When tin on the hafnium site (Sn_Hf) in t-hafnium dioxide (sublattice concentration 1/8) is calculated with PBEsol, the cell length a is 3.561 Å, the unit cell dimension c is 5.130 Å, the avg. dopant–NN distance (8 neighbors) is 2.237 Å and the atomic volume change ΔΩ/Ω0 is 0.519 %.
When the (101) facet of dinickel boride (Ni2B) (I4/mcm) (film 6.4 angstroms in thickness) is calculated with PBE, the electronic density of states near the Fermi level (within about 0.2 eV) is 0.660 states/eV per atom.
When a neutral nitrogen vacancy defect (Vac_N) (site 2 of 2) in δ-molybdenum mononitride (P63mc) (32-atom simulation cell) is calculated with LDA, the mean radial displacement of the defect's first coordination shell (positive outward) is 0.029 Å and the max. displacement of host atoms is 0.103 Å.
When the (11-20) surface of La3ScGe3 (P-6m2) (11.7 Å film) is calculated with vdW-DF2, the work function is 2.78 eV.
We ran PBEsol+SOC on selenium on the arsenic site (Se_As) in a sheet of AsBiIn2 (25% Se doping) and found that its electronic density of states near the Fermi level (within about 0.4 eV) is 0.269 states/eV per atom.
We ran PBEsol on the (110) facet of NbRu2Ti (P4/mmm) (film 8.6 angstroms in thickness) (remark: doubtful) and found that its electronic density of states near the Fermi level (within about 0.2 eV) is 0.767 states/eV per atom.
When CrF6Li2 (P42/mnm) is calculated with PBE+U, the highest spin moment of any atom is 1.895 Bohr magnetons.
We ran PBE+D3 on a sheet of Bi2Sb4Se6Te3 (C2/m) (1 layer) and found that its conduction band minimum below the vacuum level is 4.63 eV.
When O8SiTiZn4 (F-43m) is calculated with PBEsol, the mean atomic volume is 10.2 Å^3/atom.
When the (100) facet of monoclinic zirconium oxide (film 5.1 angstroms in thickness) is calculated with PBEsol, the ionization energy is 7.36 eV.
When Ge6PbSi5 (Cm) is calculated with r2SCAN, the formation energy per atom is 0.10 eV/atom.
We ran revTPSS on the (110) facet of ordered InTe0.5S0.5 (Pmn21) (film 7.8 angstroms in thickness) and found that its calculated direct band gap is 0.869 eV.